DFT results

## O₈Ti₃Zr in I-42d, No. 122, gap: G0W0
the Bethe-Salpeter equation (on r2SCAN's bands) results
lowest singlet exciton binding energy from the Bethe–Salpeter equation: 0.505 eV
energy offset ΔE of the lowest optically bright exciton from the lowest singlet state: 367 meV
total oscillator strength per unit volume of the lowest-energy bright exciton: 2.52 per nm³
oscillator strength of the first bright exciton along its strongest polarization direction: 3.8 per nm³
singlet–triplet energy gap ΔEST: 22.6 meV

## YCl3 in R-3c, gap: G0W0
the Bethe-Salpeter equation (on r2SCAN's bands) results
lowest singlet exciton binding energy from the Bethe–Salpeter equation: 1.393 eV
energy offset ΔE of the lowest optically bright exciton from the lowest singlet state: 107 meV
energy difference ΔE between the first non-dark singlet state and the lowest singlet state: 107 meV
total oscillator strength per unit volume of the lowest-energy bright exciton: 1.13 per nm³
oscillator strength of the first bright exciton along its strongest polarization direction: 3.4 per nm³
singlet–triplet energy gap ΔEST: 203.5 meV

## ZnSe2O5 in Pbcn
the Bethe-Salpeter equation (on r2SCAN's bands) results
lowest singlet exciton binding energy from the Bethe–Salpeter equation: 0.734 eV
energy offset ΔE of the lowest optically bright exciton from the lowest singlet state: 97 meV
energy difference ΔE between the first non-dark singlet state and the lowest singlet state: 97 meV
total oscillator strength per unit volume of the lowest-energy bright exciton: 1.59 per nm³
oscillator strength of the first bright exciton along its strongest polarization direction: 4.8 per nm³
singlet–triplet energy gap ΔEST: 351.6 meV

## BH₂N in Pmc2₁, No. 26
the Bethe-Salpeter equation (on r2SCAN's bands) results
lowest singlet exciton binding energy from the Bethe–Salpeter equation: 1.613 eV
energy offset ΔE of the lowest optically bright exciton from the lowest singlet state: 2 meV
energy difference ΔE between the first non-dark singlet state and the lowest singlet state: 2 meV
total oscillator strength per unit volume of the lowest-energy bright exciton: 9.43 per nm³
oscillator strength of the first bright exciton along its strongest polarization direction: 28.3 per nm³
singlet–triplet energy gap ΔEST: 202.2 meV

## Dy4Mg2ZrGeO12 in P-1, gap: G0W0
the Bethe-Salpeter equation (on r2SCAN's bands) results
lowest singlet exciton binding energy from the Bethe–Salpeter equation: 1.078 eV
energy offset ΔE of the lowest optically bright exciton from the lowest singlet state: 0.000 meV
energy difference ΔE between the first non-dark singlet state and the lowest singlet state: 0.000 meV
total oscillator strength per unit volume of the lowest-energy bright exciton: 0.13 per nm³
oscillator strength of the first bright exciton along its strongest polarization direction: 0.4 per nm³
singlet–triplet energy gap ΔEST: 150.9 meV

## F₈H₁₄Mg₁₁N₂O₂₀Zn in P1, No. 1
the Bethe-Salpeter equation (on r2SCAN's bands) results
lowest singlet exciton binding energy from the Bethe–Salpeter equation: 3.781 eV
singlet–triplet energy gap ΔEST: 460.8 meV
energy difference ΔE between the first non-dark singlet state and the lowest singlet state: 2562 meV

## BrCl₂Rb in P6₃/mmc, No. 194
the Bethe-Salpeter equation (on r2SCAN's bands) results
lowest singlet exciton binding energy from the Bethe–Salpeter equation: 1.863 eV
singlet–triplet energy gap ΔEST: 553.8 meV
energy difference ΔE between the first non-dark singlet state and the lowest singlet state: 841 meV
energy offset ΔE of the lowest optically bright exciton from the lowest singlet state: 1247 meV

## Sn2O3 in R-3
the Bethe-Salpeter equation (on r2SCAN's bands) results
lowest singlet exciton binding energy from the Bethe–Salpeter equation: 0.318 eV
oscillator strength of the first bright exciton along its strongest polarization direction: 2.5 per nm³
total oscillator strength per unit volume of the lowest-energy bright exciton: 0.83 per nm³
energy difference ΔE between the first non-dark singlet state and the lowest singlet state: 0.000 meV
energy offset ΔE of the lowest optically bright exciton from the lowest singlet state: 0.000 meV

## F₁₂O₆RhSc₂Ta₃ in P-3, No. 147
the Bethe-Salpeter equation (on r2SCAN's bands) results
lowest singlet exciton binding energy from the Bethe–Salpeter equation: 4.059 eV
singlet–triplet energy gap ΔEST: 606.0 meV
energy difference ΔE between the first non-dark singlet state and the lowest singlet state: 3958 meV

## β-selenium dioxide
the Bethe-Salpeter equation (on r2SCAN's bands) results
lowest singlet exciton binding energy from the Bethe–Salpeter equation: 1.339 eV
energy offset ΔE of the lowest optically bright exciton from the lowest singlet state: 0.000 meV
energy difference ΔE between the first non-dark singlet state and the lowest singlet state: 0.000 meV
total oscillator strength per unit volume of the lowest-energy bright exciton: 3.57 per nm³
oscillator strength of the first bright exciton along its strongest polarization direction: 10.7 per nm³
singlet–triplet energy gap ΔEST: 522.3 meV

## CH₃BO₂N₂ in P2₁, No. 4
the Bethe-Salpeter equation (on r2SCAN's bands) results
lowest singlet exciton binding energy from the Bethe–Salpeter equation: 2.261 eV
singlet–triplet energy gap ΔEST: 252.1 meV
oscillator strength of the first bright exciton along its strongest polarization direction: 28.1 per nm³
total oscillator strength per unit volume of the lowest-energy bright exciton: 9.37 per nm³
energy difference ΔE between the first non-dark singlet state and the lowest singlet state: 1 meV
energy offset ΔE of the lowest optically bright exciton from the lowest singlet state: 796 meV

## Al₇CoO₄₈W₈Y₈ in P1, No. 1
the Bethe-Salpeter equation (on r2SCAN's bands) results
lowest singlet exciton binding energy from the Bethe–Salpeter equation: 1.908 eV
singlet–triplet energy gap ΔEST: 611.2 meV